We ran DFT-HSE06 on hexagonal Sr$_{3}$PdAl$_{3}$Ge$_{2}$ (strontium palladium aluminum germanide) (P$\bar{6}$2m) (remark: doubtful) and found that its N(E) within ~0.2 eV of E$_{F}$ is 0.366 states/eV per atom. We ran DFT (LDA) on rhombohedral ZrP (zirconium phosphide) (R3m) and found that its N(E) within ~0.2 eV of E$_{F}$ is 0.245 states/eV per atom, its average v$_{F}$ is 3.544 10⁵ m/s, its intraband plasma frequency ω$_{p}$ (isotropic average) is 2.040 eV, its basal-plane Drude plasma energy ħω_p is 2.266 eV, its Drude plasma frequency for light polarized along c is 1.488 eV and its ρ$_{0λ}$ averaged over transport directions is 44.02 10⁻¹⁶ Ω m². We ran rMS-RPBEl on TiZnIn2 (P4/mmm) and found that its N(E) within ~0.2 eV of E$_{F}$ is 0.330 states/eV per atom. When CSi9 (R3m) is calculated with TASK, the N(E) within ~0.2 eV of E$_{F}$ is 0.020 states/eV per atom. When cubic Zr-Co-Ni-Zn compound ZrCoNiZn (F$\bar{4}$3m) (uniaxial strain ε = -0.5% along [111]) is calculated with DFT-r2SCAN, the N(E) within ~0.2 eV of E$_{F}$ is 0.813 states/eV per atom, the average v$_{F}$ is 3.114 10⁵ m/s, the energy difference ΔE with respect to the unstrained lattice is 0.220 meV per atom and the uniaxial stress σ (positive in tension) is -1.063 GPa. We ran PBEsol+SOC on tetragonal ordered Hf$_{0.25}$Ti$_{0.75}$Zn (I4/mmm) and found that its N(E) within ~0.2 eV of E$_{F}$ is 0.955 states/eV per atom. When hexagonal TiMoCAs (P$\bar{6}$m2) is calculated with DFT-PBEsol, the N(E) within ~0.2 eV of E$_{F}$ is 0.400 states/eV per atom, the G$_{Hill}$ is 120.1 GPa, the Hill Young's modulus E$_{H}$ is 304.4 GPa, the second-order elastic constant C$_{11}$ is 351.8 GPa, the second-order elastic constant C$_{12}$ is 117.8 GPa and the second-order elastic constant C$_{13}$ is 167.7 GPa. We ran DFT (LDA) on hexagonal Ta-Al compound TaAl$_{2}$ (P6/mmm) (lattice parameters set to ZrAl$_{2}$ values) and found that its N(E) within ~0.2 eV of E$_{F}$ is 0.990 states/eV per atom and its average v$_{F}$ is 3.696 10⁵ m/s. When tetragonal CuTa$_{2}$Sb$_{3}$ (copper tantalum antimonide) (P$\bar{4}$m2) is calculated with DFT (LDA), the N(E) within ~0.2 eV of E$_{F}$ is 0.541 states/eV per atom, the G$_{Hill}$ is 85.52 GPa, the Hill Young's modulus E$_{H}$ is 215.2 GPa, the second-order elastic constant C$_{11}$ is 218.0 GPa, the second-order elastic constant C$_{12}$ is 115.1 GPa and the second-order elastic constant C$_{13}$ is 99.66 GPa. We ran TM on trigonal GaAlNAs (P3m1) (pressure: 6 GPa) and found that its N(E) within ~0.2 eV of E$_{F}$ is 0.134 states/eV per atom. We ran LDA+U on orthorhombic ordered YP$_{0.25}$Sb$_{0.75}$ (Cmmm) (lattice parameters set to Sc$_{4}$PSb$_{3}$ values) and found that its N(E) within ~0.2 eV of E$_{F}$ is 0.165 states/eV per atom. When La3As2P (P-3m1) is calculated with vdW-DF3-opt2, the N(E) within ~0.2 eV of E$_{F}$ is 0.102 states/eV per atom. When hexagonal Zr$_{2}$OS (P6$_{3}$/mmc) is calculated with DFT-HSE06, the N(E) within ~0.2 eV of E$_{F}$ is 0.284 states/eV per atom. We ran HISS on Pd2InCu3 (P4/mmm) and found that its N(E) within ~0.2 eV of E$_{F}$ is 0.190 states/eV per atom. We ran DFT-HSE06 on tetragonal ordered Sr$_{1.5}$Ca$_{0.5}$Zn (P4/mmm) and found that its N(E) within ~0.2 eV of E$_{F}$ is 0.734 states/eV per atom, its G$_{Hill}$ is 13.97 GPa, its Hill Young's modulus E$_{H}$ is 33.82 GPa, its second-order elastic constant C$_{11}$ is 40.57 GPa, its second-order elastic constant C$_{12}$ is 7.54 GPa and its second-order elastic constant C$_{13}$ is 11.41 GPa. When tetragonal CaNiGe (calcium nickel germanide) (P4/nmm) is calculated with OFR2, the N(E) within ~0.2 eV of E$_{F}$ is 0.709 states/eV per atom. We ran rSCAN on trigonal W$_{2}$HfSi$_{2}$C$_{5}$ (P3m1) and found that its N(E) within ~0.2 eV of E$_{F}$ is 0.507 states/eV per atom. When tetragonal Mg-Sc-Ni compound MgSc$_{2}$Ni (P4/mmm) is calculated with DFT-PBEsol, the N(E) within ~0.2 eV of E$_{F}$ is 0.768 states/eV per atom, the average v$_{F}$ is 3.350 10⁵ m/s, the G$_{Hill}$ is 30.62 GPa, the Hill Young's modulus E$_{H}$ is 79.39 GPa, the second-order elastic constant C$_{11}$ is 135.3 GPa and the second-order elastic constant C$_{12}$ is 40.45 GPa. We ran r2SCAN+SOC on trigonal Ti-Ta-Sn compound Ti$_{3}$TaSn$_{2}$ (P$\bar{3}$m1) and found that its N(E) within ~0.2 eV of E$_{F}$ is 0.702 states/eV per atom. When tetragonal Mg-Ti-Cr compound MgTi$_{2}$Cr (P4/mmm) is calculated with N12, the N(E) within ~0.2 eV of E$_{F}$ is 1.014 states/eV per atom, the average v$_{F}$ is 1.993 10⁵ m/s, the G$_{Hill}$ is 14.94 GPa, the Hill Young's modulus E$_{H}$ is 42.46 GPa, the second-order elastic constant C$_{11}$ is 200.4 GPa and the second-order elastic constant C$_{12}$ is 56.61 GPa. We ran optPBE-vdW on L21 MnPd$_{2}$Ge and found that its N(E) within ~0.2 eV of E$_{F}$ is 0.555 states/eV per atom, its average v$_{F}$ is 5.275 10⁵ m/s, its spin polarisation near the Fermi level is -3.79 % and its maximum site-projected spin moment is 3.850 μ_B. When orthorhombic Sc-Mg compound Sc$_{2}$Mg (Cmcm) is calculated with DFT-PBEsol, the N(E) within ~0.2 eV of E$_{F}$ is 1.383 states/eV per atom. When Ca2FeCo3Si2P2 (C2) is calculated with DFT-r2SCAN, the N(E) within ~0.2 eV of E$_{F}$ is 0.415 states/eV per atom. We ran DFT-PBEsol on rhombohedral MgPb$_{2}$Sn$_{2}$Se$_{5}$ (magnesium lead tin selenide) (R3m) (lattice parameters set to MgCd$_{2}$Sn$_{2}$Se$_{5}$ values) and found that its N(E) within ~0.2 eV of E$_{F}$ is 0.043 states/eV per atom. We ran DFT (LDA) on 1T-VSe$_{2}$ (P$\bar{3}$m1) and found that its N(E) within ~0.2 eV of E$_{F}$ is 0.748 states/eV per atom, its average v$_{F}$ is 3.248 10⁵ m/s, its maximum site-projected spin moment is 0.000 μ_B and its spin polarisation near the Fermi level is 0.88 %. We ran vdW-DF3-opt2 on hexagonal TaGe (tantalum germanide) (P$\bar{6}$m2) and found that its N(E) within ~0.2 eV of E$_{F}$ is 0.430 states/eV per atom and its average v$_{F}$ is 6.313 10⁵ m/s. We ran DFT-HSE06 on rhombohedral ordered Sn$_{0.5}$Ge$_{0.5}$ (R$\bar{3}$m) ((0001)-plane biaxial strain: +2%) and found that its N(E) within ~0.2 eV of E$_{F}$ is 0.092 states/eV per atom. We ran DFT-r2SCAN on A15 V$_{3}$Au (lattice parameters set to V$_{3}$Ga values) and found that its N(E) within ~0.2 eV of E$_{F}$ is 0.914 states/eV per atom, its spin polarisation near the Fermi level is 24.87 % and its maximum site-projected spin moment is 0.517 μ_B. We ran DFT-HSE06 on orthorhombic Rh-Al compound RhAl$_{3}$ (Cmcm) and found that its N(E) within ~0.2 eV of E$_{F}$ is 0.270 states/eV per atom. When Rh3Ir (Pm-3m) (-1.5% uniaxial strain along [001]) is calculated with GAM, the N(E) within ~0.2 eV of E$_{F}$ is 1.462 states/eV per atom, the average v$_{F}$ is 4.446 10⁵ m/s, the energy difference ΔE with respect to the unstrained lattice is 3.325 meV per atom and the uniaxial stress σ (positive in tension) is -4.462 GPa. We ran DFT-HSE06 on tetragonal Hg-Cu compound HgCu$_{4}$ (I4/m) and found that its N(E) within ~0.2 eV of E$_{F}$ is 0.227 states/eV per atom. We ran DFT (LDA) on As2Te2Se (P21/m) (remark: doubtful) and found that its N(E) within ~0.2 eV of E$_{F}$ is 0.314 states/eV per atom.